compound	space group	system	method	remark	result
monoclinic HfO2	P21/c	Mg on Hf's site next to Sc on Hf's site, charge 0, spin 1/2, about C1 symmetry, nucleus: O with 3 Hf at 2.05 to 2.12 Å, 3.26 Å from the atom with the most spin	PBEsol on HSE06 geometries	-	isotropic hyperfine parameter a for ¹⁷O -8.13 MHz; anisotropic ¹⁷O hyperfine coupling constant b (A∥ = a + 2b) -13.1 MHz; e²qQ/h for ¹⁷O -0.97 MHz; spin-up minus spin-down electron count in the atom's Voronoi cell 0.082 electrons
HfSiO4	I41/amd	Si–vacancy complex (Si_Hf–Va_O), charge -1, spin 1/2, about C1 symmetry, nucleus: O with 1 Si at 1.60 Å and 1 Hf at 2.06 Å, 2.42 Å from the atom with the most spin	r2SCAN on HSE06 geometries	in a test radical the isotropic part was over 25% off the all-electron value	isotropic hyperfine parameter a for ¹⁷O -34.7 MHz; anisotropic ¹⁷O hyperfine coupling constant b (A∥ = a + 2b) -4.87 MHz
tetragonal SrTiO3	I4/mcm	substitutional Ir on the Ti site (Ir_Ti), charge +2, spin 3/2, about C1 symmetry, nucleus: O with 1 Ir at 1.89 Å, 1 Ti at 2.13 Å and 2 Sr at 2.72 to 2.76 Å, 1.89 Å from the atom with the most spin	PBEsol on HSE06 geometries	some of the distortion may be the host's own	isotropic hyperfine parameter a for ¹⁷O -2.22 MHz; anisotropic ¹⁷O hyperfine coupling constant b (A∥ = a + 2b) 6.06 MHz; e²qQ/h for ¹⁷O -4.50 MHz; spin-up minus spin-down electron count in the atom's Voronoi cell 0.241 electrons
rocksalt MgO	-	F–vacancy complex (F_O–Va_Mg), charge +2, spin 3/2, about C2v symmetry, nucleus: O with 6 Mg at 2.08 to 2.14 Å, 2.93 Å from the atom with the most spin, mean of 4 alike	HSE	HSE06, which gave the structure, may spread the hole too far	isotropic hyperfine parameter a for ¹⁷O -0.75 MHz; anisotropic ¹⁷O hyperfine coupling constant b (A∥ = a + 2b) -1.85 MHz; e²qQ/h for ¹⁷O -0.73 MHz; EFG asymmetry parameter η 0.53; spin-up minus spin-down electron count in the atom's Voronoi cell 0.031 electrons; s-orbital spin population in the atom's PAW sphere 0.001 electrons
ordered Hf0.5Zr0.5O2	Pc	substitutional Fe on the Hf site (Fe_Hf), polar orthorhombic phase, Hf and Zr in alternate (001) planes, charge +1, spin 5/2, about C1 symmetry, nucleus: O with 1 Fe at 1.86 Å and 2 Zr at 2.10 to 2.25 Å, 1.86 Å from the atom with the most spin	PBEsol on HSE06 geometries	a lower, rearranged state exists; not a gapped ground state in this method	isotropic hyperfine parameter a for ¹⁷O -5.57 MHz; anisotropic ¹⁷O hyperfine coupling constant b (A∥ = a + 2b) 2.33 MHz; e²qQ/h for ¹⁷O -4.26 MHz; spin-up minus spin-down electron count in the atom's Voronoi cell 0.134 electrons
A-type La2O3	-	substitutional Mn on the La site (Mn_La), charge +1, spin 3/2, about Cs symmetry, nucleus: O with 1 Mn at 1.83 Å and 3 La at 2.54 to 2.61 Å, 1.83 Å from the atom with the most spin	r2SCAN on HSE06 geometries	this charge is never the stable one; in a test radical the isotropic part was over 25% off the all-electron value	isotropic hyperfine parameter a for ¹⁷O -12.6 MHz; anisotropic ¹⁷O hyperfine coupling constant b (A∥ = a + 2b) 3.99 MHz
beta-Ga2O3	C2/m	substitutional Mn on the Ga site (Mn_Ga), charge -1, spin 5/2, on the Ga site with 6 O at a mean 2.00 Å, about Cs symmetry, nucleus: O with 3 Ga at 1.84 to 2.03 Å and 1 Mn at 2.25 Å, 2.25 Å from the atom with the most spin, mean of 3 alike	r2SCAN on HSE06 geometries	in a test radical the isotropic part was over 25% off the all-electron value	isotropic hyperfine parameter a for ¹⁷O -9.39 MHz; anisotropic ¹⁷O hyperfine coupling constant b (A∥ = a + 2b) -1.36 MHz
sinoite (Si2N2O)	-	substitutional Ni on the Si site (Ni_Si), charge 0, spin 2, about C1 symmetry, nucleus: O with 1 Si at 1.60 Å and 1 Ni at 1.77 Å, 1.77 Å from the atom with the most spin	PBEsol on HSE06 geometries	-	isotropic hyperfine parameter a for ¹⁷O -16.6 MHz; anisotropic ¹⁷O hyperfine coupling constant b (A∥ = a + 2b) -3.88 MHz; e²qQ/h for ¹⁷O -3.50 MHz; spin-up minus spin-down electron count in the atom's Voronoi cell 0.287 electrons
InGaZnO4	P2/m	substitutional Mn on the Ga site (Mn_Ga), Ga and Zn ordered in rows, charge -1, spin 5/2, about Cs symmetry, nucleus: O with 1 Ga at 1.84 Å, 2 Zn at 1.94 to 2.19 Å and 1 Mn at 2.07 Å, 2.07 Å from the atom with the most spin, mean of 2 alike	PBEsol on HSE06 geometries	-	isotropic hyperfine parameter a for ¹⁷O -9.46 MHz; anisotropic ¹⁷O hyperfine coupling constant b (A∥ = a + 2b) -0.84 MHz; e²qQ/h for ¹⁷O -3.22 MHz; spin-up minus spin-down electron count in the atom's Voronoi cell 0.084 electrons
cubic Y2O3	Ia-3	Ge on Y's site next to interstitial O, charge +2, spin 1/2, on the Y site with 6 O at a mean 2.28 Å, about C1 symmetry, nucleus: O with 1 O at 1.44 Å and 3 Y at 2.25 to 2.39 Å, 3.45 Å from the atom with the most spin	r2SCAN on HSE06 geometries	in a test radical the isotropic part was over 25% off the all-electron value	isotropic hyperfine parameter a for ¹⁷O -3.81 MHz; anisotropic ¹⁷O hyperfine coupling constant b (A∥ = a + 2b) -7.44 MHz
corundum (Al2O3)	-	substitutional Os on the Al site (Os_Al), charge +3, spin 1, about C1 symmetry, nucleus: O with 1 Os at 1.84 Å and 3 Al at 1.94 to 2.19 Å, 1.84 Å from the atom with the most spin	r2SCAN on HSE06 geometries	in a test radical the isotropic part was over 25% off the all-electron value	isotropic hyperfine parameter a for ¹⁷O -7.59 MHz; anisotropic ¹⁷O hyperfine coupling constant b (A∥ = a + 2b) -9.93 MHz
ZrSiO4	I41/amd	La on Zr's site next to N on O's site, charge 0, spin 1, about Cs symmetry, nucleus: O with 1 Si at 1.63 Å and 2 Zr at 2.15 to 2.30 Å, 2.59 Å from the atom with the most spin, mean of 2 alike	r2SCAN on HSE06 geometries	the ground state is unsure; in a test radical the isotropic part was over 25% off the all-electron value	isotropic hyperfine parameter a for ¹⁷O -10.4 MHz; anisotropic ¹⁷O hyperfine coupling constant b (A∥ = a + 2b) -6.85 MHz
B4 ZnO	-	substitutional Os on the Zn site (Os_Zn), charge +1, spin 3/2, about Cs symmetry, nucleus: O with 3 Zn at 1.95 to 1.97 Å and 1 Os at 2.25 Å, 2.25 Å from the atom with the most spin	HSE	the ground state is unsure	isotropic hyperfine parameter a for ¹⁷O -41.6 MHz; anisotropic ¹⁷O hyperfine coupling constant b (A∥ = a + 2b) -5.17 MHz; e²qQ/h for ¹⁷O 1.37 MHz; EFG asymmetry parameter η 0.14; spin-up minus spin-down electron count in the atom's Voronoi cell 0.166 electrons; s-orbital spin population in the atom's PAW sphere 0.015 electrons
rutile (TiO2)	-	substitutional Pt on the Ti site (Pt_Ti), charge +1, spin 1/2, about C1 symmetry, nucleus: O with 1 Pt at 1.97 Å and 2 Ti at 1.98 Å, 2.76 Å from the atom with the most spin	PBEsol on HSE06 geometries	-	isotropic hyperfine parameter a for ¹⁷O -0.72 MHz; anisotropic ¹⁷O hyperfine coupling constant b (A∥ = a + 2b) -6.05 MHz; e²qQ/h for ¹⁷O -6.32 MHz; spin-up minus spin-down electron count in the atom's Voronoi cell 0.039 electrons
bixbyite In2O3	-	N–Zn complex (N_O–Zn_In), charge +2, spin 1, on the In site with 6 O at a mean 2.19 Å, about C1 symmetry, nucleus: O with 1 N at 1.26 Å, 1.26 Å from the atom with the most spin	r2SCAN on HSE06 geometries	in a test radical the isotropic part was over 25% off the all-electron value	isotropic hyperfine parameter a for ¹⁷O -40.1 MHz; anisotropic ¹⁷O hyperfine coupling constant b (A∥ = a + 2b) 25.8 MHz
monoclinic ZrO2	-	substitutional Nb on the Zr site (Nb_Zr), charge -1, spin 1, about C1 symmetry, nucleus: O with 3 Zr at 2.14 to 2.22 Å and 1 Nb at 2.27 Å, 2.27 Å from the atom with the most spin	HSE	-	isotropic hyperfine parameter a for ¹⁷O 1.69 MHz; anisotropic ¹⁷O hyperfine coupling constant b (A∥ = a + 2b) 1.02 MHz; e²qQ/h for ¹⁷O -1.15 MHz; EFG asymmetry parameter η 0.45; spin-up minus spin-down electron count in the atom's Voronoi cell 0.045 electrons; s-orbital spin population in the atom's PAW sphere -0.001 electrons
alpha-quartz SiO2	P3221	Ge–Cu complex (Ge_Si–Cu_i), charge +2, spin 1/2, about C1 symmetry, nucleus: O with 1 Si at 1.68 Å, 1 Ge at 1.81 Å and 1 Cu at 1.88 Å, 1.88 Å from the atom with the most spin	PBEsol on HSE06 geometries	-	isotropic hyperfine parameter a for ¹⁷O -25.4 MHz; anisotropic ¹⁷O hyperfine coupling constant b (A∥ = a + 2b) -14.4 MHz; e²qQ/h for ¹⁷O 5.93 MHz; spin-up minus spin-down electron count in the atom's Voronoi cell 0.082 electrons